formula  space group  system  method  remark  ε(-1/-2) − E_VBM at ΔV/V = -1.5% (hydrostatic) [eV]  ε(-1/-2) − E_VBM at ΔV/V = +1.5% (hydrostatic) [eV]  (-1/-2) charge transition level above the VBM at -2% biaxial strain in the (001) plane [eV]  (-1/-2) charge transition level above the VBM at +2% biaxial strain in the (001) plane [eV]  (-1/-2) charge transition level above the VBM at -1% strain under uniaxial stress along [100], most favorable defect orientation [eV]  (-1/-2) charge transition level above the VBM at +1% strain under uniaxial stress along [100], most favorable defect orientation [eV]
4H-SiC  P63mc  B on C's site next to Be on Si's site, in its lowest form at each charge  DFT-HSE06  not checked against measurements  2.122  2.125  2.088  2.025  2.075  2.097